First-principles data

In experiments on RbI (Fm-3m), the band gap is 6.0 eV (rocksalt, 80 K, direct, Γ15(3/2)-Γ1 interband threshold, optical absorption). Calculations on rocksalt rubidium iodide in Fm-3m with B3PW91 yield a calculated min. direct gap of 5.260 eV. Calculations on tetragonal Sr2Ir2GaSi in P4mm with DFT (PBEsol) (remark: without LO-TO splitting) yield an ω_max(Γ) of 358 1/cm. When La2S3 (γ, Th3P4-defect structure, I-43d) is measured, the optical gap is 2.8 eV. Calculations on rhombohedral lanthanum sulfide in R-3 with r²SCAN+D3(BJ)-ATM+SOC yield a calculated min. direct gap of 3.029 eV. With WC, we obtain for TiTa2Mo5 in I4/mmm (remark: doubtful: the average over energy may be far from the value at the Fermi level itself, and can even change the other way) an electronic DOS in a window of about ±0.2 eV centered on the Fermi energy of 0.780 states/eV per atom.